Computed values

compound, system, functional, remark, ¹⁷O Fermi contact term [MHz], smallest-magnitude principal value of the ¹⁷O hyperfine tensor [MHz], ¹⁷O HFC tensor principal value of intermediate magnitude [MHz], largest-magnitude ¹⁷O A-tensor principal component [MHz]
non-crystalline In-Zn oxide of metal composition In:Zn = 1:3, "O atom (neighbours Zn at 1.87 Å (which has 3 O), Zn at 1.94 Å (4 O), Zn at 2.03 Å (4 O), Zn at 2.04 Å (4 O); 2.04 Å from the defect) at an O vacancy holding one H (charge 0; as H on metal; the missing O was bonded to 4 Zn; nearest metals Zn at 1.9 Å, Zn at 2.1 Å, Zn at 2.1 Å, Zn at 2.7 Å and Zn at 3.3 Å)", HSE06 on r2SCAN geometries, not checked against measurements; a learned potential made the glass; the structure isn't a minimum in HSE06; it may ionize in a larger cell; this form is never the stable one in HSE06, -35.3, -28.1, -28.2, -49.5
amorphous In-Ga-Zn-O (In:Ga:Zn = 2:1:3), "O atom (neighbours Zn at 1.96 Å (which has 3 O), Zn at 2.01 Å (4 O), In at 2.21 Å (5 O), In at 2.23 Å (5 O); 3.14 Å from the defect) at an O vacancy with one H 3.5 Å away (charge 0; as H on metal; the missing O was bonded to 1 Ga and 3 Zn; the metals nearest to the vacant site are Zn at 1.6 Å, Zn at 2.0 Å, Zn at 2.0 Å, Zn at 2.2 Å and Zn at 3.2 Å)", HSE06 on r2SCAN geometries, not checked against measurements; a learned potential made the glass; this form is never the stable one in HSE06, -47.1, -37.6, -37.6, -66.0
non-crystalline In-Zn oxide of metal composition In:Zn = 2:1, "O atom (neighbours In at 2.13 Å (which has 6 O), In at 2.18 Å (5 O), In at 2.19 Å (6 O), In at 2.23 Å (4 O); 2.61 Å from the defect) at an O vacancy with one H 3.1 Å away (charge 0; as H on metal; the missing O was bonded to 3 In and 1 Zn; the metals nearest to the vacant site are In at 1.8 Å, In at 2.2 Å, In at 2.2 Å, In at 3.4 Å and In at 3.5 Å)", LAK on r2SCAN geometries, not checked against measurements; a learned potential made the glass; the structure isn't a minimum in HSE06; this form is never the stable one in HSE06, -26.6, -18.0, -18.5, -43.3
amorphous In-Ga-Zn-O (In:Ga:Zn = 1:1:4), "O atom (neighbours Zn at 1.90 Å (which has 4 O), Zn at 1.95 Å (4 O), Zn at 1.95 Å (3 O), Zn at 2.11 Å (4 O); 3.54 Å from the defect) at an O vacancy (charge +1; the missing O was bonded to 4 Zn; nearest metals Zn at 1.8 Å, Zn at 2.1 Å, Zn at 3.1 Å, Zn at 3.2 Å and In at 3.4 Å)", LAK on r2SCAN geometries, not checked against measurements; a learned potential made the glass; it may ionize in a larger cell; this form is never the stable one in HSE06, -43.8, -35.3, -35.5, -60.6